First-principles data

Compound; Case; Method; Remark; Result
gas-phase dissociative electron attachment e⁻ + Cu(OH)(Me-amd) → Cu(Me-amd) + OH⁻; Me-amd: N,N'-dimethylacetamidinato; PBE0-D3(BJ)//ωB97X-D3(BJ); not checked against measurements; thermochemical onset at 0 K 1.70 eV
3C-SiC; I substituting for C; DD-RSH-CAM; -; "ZPL (h⁺ capture at q = +2) 1.45 eV; reorganisation energy λ for hole capture by a centre of charge +2 0.13 eV; mean phonon energy ħω for hole capture at q = +2 76 meV; S (Huang–Rhys, lower bound) for h⁺ capture at q = +2 1.7; ΔE_b (classical, nonradiative hole capture, q = +2) 3.38 eV; photoluminescence peak energy for radiative recombination of a valence-band hole with the defect in charge state +2 1.32 eV"
the reaction C2H2* → 2 CH* on Si-terminated C54-TiSi2(111); -; harmonic transition-state theory on optB88-vdW//rev-vdW-DF2; the same calculation in rev-vdW-DF2 missed its lab check on barriers; "log10 of the forward rate coefficient in s⁻¹ at 200 °C 0.4; log10 of the forward rate coefficient in s⁻¹ at 300 °C 2.6; log10 of the forward rate coefficient in s⁻¹ at 400 °C 4.2; base-10 logarithm of the per-site reverse rate constant in s⁻¹ at 300 °C and unit coverages 3.8; log10 of the reactive sticking coefficient at 300 °C 0.0"
gas-phase bond fission of CF3SF5 yielding SF4CF3 + F; parent molecule: trifluoromethylsulfur pentafluoride; r2SCAN-D4//ωB97X-D3(BJ); not checked against measurements; BDE at 0 K 4.18 eV